Simulation summary

Ag_n (n = 2) on bare rutile-phase TiO2(110), lowest form found, unreacted with the surface / r²SCAN+rVV10 (remark: this method missed its lab check; depends on the slab's thickness) / binding energy per atom relative to isolated adatoms (positive = bound): 0.75 eV / detachment energy of one atom to an isolated adatom: 1.50 eV / formation energy per metal atom (reference: bulk metal): 1.34 eV / cohesive energy per atom of the adsorbed cluster, including its bonding to the surface, vs. free atoms (positive = bound): 1.83 eV
amorphous indium zinc oxide with an atomic In:Zn ratio of 1:3, O atom (bonded to 1 In and 3 Zn at 1.93 to 2.18 Å), defect-free, quenched sample 7 / LAK on r²SCAN geometries (remark: such values missed their lab check; a learned potential made the glass) / ¹⁷O QCC (C_Q): -1.38 MHz
SiH2Cl2(ad) → SiH2Cl(ad) + Cl(ad) on Ni/Si-terminated NiSi(111) precovered with PF3 at 2.6 × 10¹⁴ cm⁻², 1.16 nm² cell / r²SCAN+rVV10//rev-vdW-DF2 (remark: the same calculation in rev-vdW-DF2 missed its lab check on clean surfaces' barriers; the saddle is mainly another motion than the bond's breaking; the clean surface's value is doubtful) / change in transition-state energy from the clean surface, with both energies relative to the gas: 0.29 eV
dissociation of adsorbed SiH3N(CH3)2 into adsorbed SiH2N(CH3)2 and adsorbed H on Ni-terminated δ-Ni2Si(100), axes ordered b < a < c, at a CO precoverage of 5.7 nm⁻², 1.05 nm² cell / rev-vdW-DF2 (remark: the layer rearranges into a higher form than its reference, and a lower one may exist) / d(Si–H) at the transition state for the bond being cleaved: 2.06 Å / magnitude of the imaginary vibrational wavenumber at the saddle point, slab kept rigid: 306 1/cm / q_ads(TS), net Bader charge: 0.17 e
zinc-blende InSb (F-43m), Cd on In's site, with the pure elements as reservoirs / rev-vdW-DF2 with HSE06 band edges (remark: an unsure finite-size correction; not checked against measurements) / formation energy ΔE_f with the Fermi level at the center of the bandgap: 0.47 eV / ground-state defect charge for E_F − E_V = E_g/2: -1 e
bare (0001) surface of α-quartz SiO2, closed by siloxane bridges, one impact of a neutral 25 eV H atom, incident along the normal, aimed at a point 0.1 Å from the highest Si atom, on a line that passes 1.57 Å from O at the top and 1.51 Å from O 0.1 Å below the top, slab at 0 K / r²SCAN molecular dynamics (remark: not checked against measurements; the pseudopotentials make the closest collision's repulsion too low; one trajectory, not a mean) / final translational energy E_f of scattered H: 22.24 eV / E_out/E_in for reflected H: 88.9 % / angle of emergence of the backscattered H from the normal: 20 degrees / angular deflection of the scattered hydrogen from its initial direction: 160 degrees
reaction CH2CHCHCH* + O* → CH2CHCCH* + OH* on the Ir(100) surface / r²SCAN+rVV10//rev-vdW-DF2 (remark: not checked against measurements) / reaction energy at infinite separation of the adsorbed species: -0.44 eV
α-quartz GeO2 (P3121), N on O's site next to Y on Ge's site, charge +1, spin 1/2, about C1 symmetry, nucleus: O with 1 Ge at 1.70 Å and 1 Y at 2.05 Å, 3.3 Å from the atom with the most spin / r²SCAN on HSE06 geometries (remark: a lower, rearranged state exists) / electric quadrupole interaction constant eQV_zz/h of O-17: -5.70 MHz / net spin within the atom's Voronoi cell: 0.012 electrons
normal spinel Al2MgO4, Pt in an interstitial position / DD-RSH-CAM (remark: a lower state may be missing; this method missed its lab check on levels) / free-to-bound emission linewidth at room temperature (electron capture in charge state +2): 1.06 eV
SiCl2 adsorbed on H-terminated Si(111), with one H on each top Si atom, coverage 0.87 per nm², intact / ωB97M-V//r²SCAN+rVV10 (remark: not checked against measurements) / ΔE_ads (negative means binding): -0.29 eV
GaAl3P4 (P-43m), Rh on Ga's site, an ordered alloy / r²SCAN with HSE06 band edges (remark: such peaks were too low in GaN) / PL peak position for radiative hole capture by the -1 charge state: 1.10 eV
amorphous In-Ga-Zn-O (In:Ga:Zn = 4:1:1), O atom (bonded to 4 In; to 2 In and 1 Zn without the defect; 2.67 Å from the defect) at interstitial H (charge -1; as a hydroxyl; nearest metals Zn at 2.4 Å, In at 2.6 Å, In at 2.7 Å, In at 3.0 Å and In at 3.3 Å) / HSE06 on r²SCAN geometries (remark: such values missed their lab check; a learned potential made the glass; metals trap two of the electrons, and in HSE06 such forms are almost never as stable as charge +1; includes a lasting rearrangement of the glass) / ¹⁷O QCC (C_Q): -2.26 MHz
ordinary near-interface As–As bond in Al2O3/GaAs(001) (As-terminated substrate), 1.0 Å into the GaAs from interface 1, the upper As-terminated (001) face of GaAs against Al2O3 / HISS (remark: one site in one model; one charge is only metastable; the same calculation in HSE06 missed its lab check) / trap energy E_T − E_V for the 0/-1 transition, with respect to the GaAs valence band: 1.70 eV
short-circuited TaN(111)/Hf0.5Zr0.5O2(001)/TaN(111) capacitor with a polar Pca2_1 film and Ta-terminated electrodes, 8 cation planes thick, ordered alloy, rock-salt TaN strained to fit the film, abrupt single-domain model, polarization counted from cubic fluorite, with 1/2 O removed and 1/2 F added for each outermost cation at its top interface, polarized toward the top interface / RPBE on r²SCAN+rVV10 geometries (remark: not checked against measurements; an electrode reconstructed; an electrode reconstructed in the reference capacitor; includes any change in the interface's reconstruction) / energy change from the stoichiometric interface (relative to O2 and F2 at 0 K, uncorrected): 0.22 eV per O replaced
clean Cu(100), surface Cu atom (bonded to H and 8 Cu; level with the adsorbate-free surface's top heavy atom; one of 4 alike) beside the adsorbed product of the step NH3 → NH2* + H* (NH3 dissociates at a bond to H), coverage 0.99 per nm² / r²SCAN on r²SCAN+rVV10 geometries (remark: the product may have lower forms) / Cu Bader charge (ground state): 0.05 e / Bader charge of Cu with the core hole (hole charge included): 0.52 e
amorphous In-Ga-Zn-O (In:Ga:Zn = 2:1:1), In atom (with a share of the trapped electrons; neighbours O at 2.12, 2.12, 2.22 and 2.51 Å; nearest metal In at 2.89 Å; 4.39 Å from the defect) at interstitial H (charge -1; as a hydroxyl; nearest metals Zn at 2.6 Å, In at 2.7 Å, In at 3.0 Å, In at 3.1 Å and In at 3.1 Å) / r²SCAN (remark: such values missed their lab check, which had only other elements; a learned potential made the glass; metals trap two of the electrons, and in HSE06 such forms are almost never as stable as charge +1; includes a lasting rearrangement of the glass) / indium-115 quadrupolar coupling C_Q: -246 MHz / quadrupole asymmetry parameter η: 0.83
CSi (F-43m, no. 216), S_C at the Si core of the 90° Shockley partial dislocation, Burgers vector 1/6⟨112⟩, line along ⟨110⟩, glide plane (111), core structure: glide set, with the double-period reconstruction, one defect per 12.3 Å of line / r²SCAN / nearest-neighbor distance of S at the dislocation core, charge state +2: 2.21 Å / Loewdin partial charge of the sulfur atom at the dislocation core, for overall defect charge +2: -0.07 e / lowest-energy site to core center distance (q = +2): 3.1 Å / excess Voronoi volume of its most stable site in the clean dislocation core, for charge state +2: 11.9 %
amorphous gallium zinc oxide with an atomic Ga:Zn ratio of 1:2, O atom (bonded to 4 Zn at 1.91 to 2.05 Å), defect-free, quenched sample 3 / r²SCAN with semicore states (remark: such values missed their lab check; a learned potential made the glass) / ¹⁷O QCC (C_Q): -1.67 MHz
glassy WO3, reaction W-O + HF → W-F + H-O of one molecule with one W-O bond, at one 1.69 Å bond picked as typical, with the attacked W bonded to 6 O, and the leaving O to 1 W / rev-vdW-DF2 on r²SCAN+rVV10 geometries (remark: not checked against measurements; a learned potential made the glass; its cells are open ones, with large voids; the search is unsure in glasses with a metal) / energy of the unreacted molecule adjacent to the bond vs. the isolated molecule and guest-free glass: -0.38 eV
amorphous indium gallium oxide with an atomic In:Ga ratio of 1:2, Ga atom (bonded to 4 O; to 5 O without the defect; 3.17 Å from the defect) at an O vacancy holding one H (charge -1; as H on metal; the missing O was bonded to 2 In and 1 Ga; nearest metals Ga at 1.6 Å, In at 2.4 Å, In at 2.5 Å, Ga at 3.2 Å and Ga at 3.4 Å) / HSE06 on r²SCAN geometries (remark: such values missed their lab check; a learned potential made the glass; metals trap two of the electrons, and in HSE06 such forms are almost never as stable as charge +1; includes a lasting rearrangement of the glass) / ⁷¹Ga C_Q: -30.9 MHz
amorphous In-Zn oxide (In:Zn = 1:2), In atom (bonded to 5 O; 3.53 Å from the defect) at an O vacancy holding one H (charge +1; as H on metal; the missing O was bonded to 5 Zn; nearest metals Zn at 1.9 Å, Zn at 2.0 Å, Zn at 2.1 Å, Zn at 2.4 Å and Zn at 2.5 Å) / LAK on r²SCAN geometries (remark: such values missed their lab check, which had only other elements; a learned potential made the glass) / indium-115 quadrupolar coupling C_Q: -110 MHz
the reactant complex of the gas-phase protolysis YCl3 + (CH3)2NNH2 → Y(CH3N(CH3)NH)Cl2 + HCl, singlet / ωB97X-D3(BJ) / Y-Cl bond length (bond that breaks during the reaction): 2.49 Å / Mayer bond order for the yttrium–chlorine bond that undergoes cleavage in the reaction: 0.88 / H-N bond length (bond that breaks during the reaction): 1.02 Å / Mayer bond order for the hydrogen–nitrogen bond that undergoes cleavage in the reaction: 0.95 / Y–N separation for the bond created by the reaction: 2.38 Å / Mayer bond order for the yttrium–nitrogen bond established in the course of the reaction: 0.54
pristine AlN(10-10), N atom (in C10H24N3W; bonded to C and W, and to Al of the surface) of reacted W(NtBu)2(NMe2)2 (split into C10H24N3W (on Al and N) and C2H6N (on Al)), coverage 0.59 per nm² / PBEsol ΔSCF on r²SCAN+rVV10 geometries (remark: not checked against measurements; other products may be lower) / core-level N 1s binding-energy shift (relative to N bonded to C and W in gaseous W(NtBu)2(NMe2)2): 0.48 eV
Al_3 on single-layer MoSe2, lowest form found, unreacted with the surface / GGA-PBEsol (remark: the same calculation in r2SCAN+rVV10 missed its lab check; the program warned about an electronic state) / binding energy per atom relative to isolated adatoms (positive = bound): 0.41 eV / detachment energy of one atom to an isolated adatom: 0.72 eV / formation energy per metal atom (reference: bulk metal): 1.86 eV / cohesive energy per atom of the adsorbed cluster, including its bonding to the surface, vs. free atoms (positive = bound): 1.95 eV